Ti4FeSb2 (I4/mcm); r²SCAN; density of states at the Fermi level with spin-orbit coupling 0.56 per eV per atom
MgZrIr (Pnma); r²SCAN; density of states at the Fermi level with spin-orbit coupling 0.57 per eV per atom; spin-orbit-corrected cohesive energy E_coh 5.24 eV per atom
PtAu14Sn (Amm2); r²SCAN; density of states at the Fermi level with spin-orbit coupling 0.36 per eV per atom
Ba2NiSbO6 (Fm-3m); r2SCAN+U; density of states at the Fermi level with spin-orbit coupling 0.52 per eV per atom